Simulation summary

Calculations on RbAmO2(CO3) (space group P6_3/mmc, No. 194) with DFT-r2SCAN yield an electron effective mass in the ab plane of 12 m₀. Calculations on Ba2HgBi2 (space group Cmc21) with r2SCAN+rVV10 yield a ΔHf of -0.9 eV/atom. With r2SCAN shifted to the HSE06 gap, we obtain for RbRhSeS (space group R3m, No. 160) a long-wavelength index of refraction of 2.94, a high-frequency dielectric constant ε∞ of 8.62, a n(589 nm) of 3.63, a long-wavelength birefringence of 0.600, an optical birefringence at 589 nm of 0.882 and a threshold energy for direct absorption of 1 per micrometer of 2.14 eV. With DFT-r2SCAN, we obtain for body-centered cubic zirconium a density of states at the Fermi level of 1.69 per eV per atom. With DFT-r2SCAN, we obtain for Nb4InB2S (space group P-6m2, No. 187) a reflectance at a wavelength of 450 nm of 49 %, a reflectance at a wavelength of 550 nm of 47 %, a reflectance at a wavelength of 633 nm of 48 % and a reflectance at a wavelength of 650 nm of 48 %. With DFT-r2SCAN, we obtain for Ta3WMo2 (space group P4/mmm) a spectral width of the hyperbolic regime of 0.00 eV and a mean ε2 over 800–2500 nm (interband only, no Drude term) of 28. With r2SCAN+U, we obtain for Sr5Ca3Mn3Ti5O24 (space group P1) a V/N of 11 Å3/atom. Calculations on TaMnFeGa (space group F-43m) with DFT-r2SCAN yield an orbital-resolved DOS at EF for Ta 5d (eV⁻¹ per Ta atom) of 0.35, an orbital-resolved DOS at EF for Mn 3d (eV⁻¹ per Mn atom) of 0.25, an orbital-resolved DOS at EF for Fe 3d (eV⁻¹ per Fe atom) of 0.37, an orbital-resolved DOS at EF for Ga 4s (eV⁻¹ per Ga atom) of 0.012 and an orbital-resolved DOS at EF for Ga 4p (eV⁻¹ per Ga atom) of 0.12. Calculations on ordered Y3RhTe1.5S0.5 (space group C2/m, No. 12) with r2SCAN+rVV10 yield a per-atom electron population of the occupied Te(5p) states of 4.6, a Te 5p-band center vs. EF (occupied states) of -3.64 eV, a per-atom electron population of the occupied S(3p) states of 4.7 and a S 3p-band center vs. EF (occupied states) of -4.86 eV. With r2SCAN+U, we obtain for RbRaUO4 (space group I4mm, No. 107) a net spin moment of 0.0 μ_B/atom. With DFT-r2SCAN, we obtain for Y3Ni4Zn2 (space group Amm2, No. 38) a CIELAB lightness L* of 81, a CIELAB a* of 1, a b* of 5 and a chroma in the CIE L*a*b* colour space of 5. With r2SCAN+rVV10, we obtain for Sr4Bi2O (space group I4mm, No. 107) a me* of 0.26 m₀. With DFT-HSE06, we obtain for Cu2MnO4 (space group Fddd, No. 70) a calculated single-spin-channel band gap of 3.08 eV. Calculations on Mg5Ga5Al2 (space group C2/m, No. 12) with DFT-r2SCAN yield a mean net atomic charge of Mg from Bader analysis of 1.52 e, a mean net atomic charge of Ga from Bader analysis of -1.61 e and a mean net atomic charge of Al from Bader analysis of 0.23 e. With DFT-r2SCAN, we obtain for La2Ti3O9 (space group C2/m, No. 12) a Pugh's ratio B/G of 2.08, a longitudinal wave speed cL of 7.84 km/s, a shear wave velocity of 4.24 km/s, an average speed of sound of 4.74 km/s, a characteristic Debye temperature Θ of 608 K and a lower limit of lattice thermal conductivity of 1.7 W/(m K). Calculations on La2Mg16Ag (space group R3m, No. 160) with DFT-r2SCAN yield a ΔHf of -0.1 eV/atom. Calculations on Sr2CoTiO6 (space group P4/mmm) with r2SCAN+U yield a magnetic moment on the cobalt atom of 2.52 Bohr magnetons. With DFT-r2SCAN, we obtain for BaAu3Si2 (space group C2/m, No. 12) a real permittivity ε′ at 633 nm of -1.4 and an optical dielectric constant (imaginary part, 633 nm) of 20. With DFT-r2SCAN, we obtain for Zr2Cu2Ga (space group Immm, No. 71) an unscreened Drude plasma frequency ħω_p of 4.23 eV, a minimum principal-axis bare plasma energy ħω_p,min of 3.69 eV, a lowest plasmon energy of 15.14 eV, a LSPR quality factor −ε′/ε″ (λ = 633 nm) of 0.41, an αs (opaque sample) of 39 % and a VLT (10 nm film) of 30 %. With DFT-r2SCAN, we obtain for VFe5Al4 (space group P4/mmm) a V/N of 12 Å3/atom. Calculations on CaAg2(CO3)2 (space group R-3, No. 148) with r2SCAN shifted to the HSE06 gap yield a threshold energy for direct absorption of 1 per micrometer of 4.45 eV, a calculated absorption onset energy minus bandgap of 1.16 eV, a threshold energy for direct absorption of 10 per micrometer of 6.39 eV, an optical absorption coefficient for vertical transitions at a wavelength of 589 nm of 0.00 per μm and an ideal solar cell efficiency for a 0.5 μm thick absorber with direct absorption only of 0.0 %. With DFT-r2SCAN, we obtain for Sr2CaAg2Al7 (space group R-3m, No. 166) a plasma frequency of 4.55 eV, a root-mean-square Fermi velocity of 6.56 ×10⁵ m/s, a ρλ of 16.6 ×10⁻¹⁶ Ω m², a plasma frequency along the direction where it is lowest of 3.74 eV, a maximum plasma energy ħω_p of 4.91 eV and a resistivity scaling figure of merit ρλ for the best axis of 14.7 ×10⁻¹⁶ Ω m². With r2SCAN+rVV10, we obtain for ordered NiTeBr0.5Cl0.5 (space group Pmm2, No. 25) a V/N of 22 Å3/atom. With r2SCAN+U+rVV10, we obtain for NaCo2(SO3)2(OH)·H2O (space group P-1, No. 2) (remark: One compound that might be among its lowest competing phases, Co9S8 (structure by analogy, space group C222, with 34 atoms in its primitive cell), went uncalculated, so the energy above the hull may be too low) an E above hull of 78 meV per atom. Calculations on BaCu2Si2 (space group Cmcm, No. 63) with DFT-r2SCAN yield an elastic modulus c11 of 124 GPa, an elastic modulus c12 of 49.8 GPa, an elastic modulus c13 of 22.4 GPa, an elastic modulus c22 of 97.2 GPa, an elastic modulus c23 of 47.9 GPa and an elastic modulus c33 of 80.0 GPa. With DFT-r2SCAN, we obtain for WPt6Cu5 (space group Cmmm, No. 65) a product of resistivity and electron mean free path along the least favourable axis of 15.8 ×10⁻¹⁶ Ω m². Calculations on Ca2Pd3Pt (space group R-3m, No. 166) with DFT-r2SCAN yield an electronic density of states N(EF) with SO coupling of 0.60 per eV per atom. With DFT-r2SCAN, we obtain for Fe2Co5Ge (space group Pbam, No. 55) a ΔHf of -0.1 eV/atom. Calculations on SrThN2 (space group R-3m, No. 166) with r2SCAN + SOC yield a r2SCAN-calculated gap including spin-orbit effects of 0.95 eV. With DFT-r2SCAN, we obtain for LaZrZn2 (space group P4/mmm) a reflectance trough wavelength of 600 nm and a R at the reflectance dip of 52 %. Calculations on Na3Ca3IO8 (space group R-3m, No. 166) with r2SCAN shifted to the HSE06 gap yield an ordinary index no at 589 nm (E ⊥ c) of 1.74 and a refractive index n in the crystallographic c direction at λ = 589 nm of 1.71. Calculations on TiVCrMn (space group P4mm) with DFT-r2SCAN yield a magnitude of e²qQ/h at the V site of 0.135 MHz, a highest nuclear quadrupole resonance frequency of vanadium of 0.029 MHz, a main component Vzz of the EFG tensor at Cr of 2.19 ×10²¹ V/m², a quadrupole asymmetry parameter for chromium of 0.00, a magnitude of e²qQ/h at the Cr site of 7.94 MHz and a highest nuclear quadrupole resonance frequency of chromium of 3.97 MHz.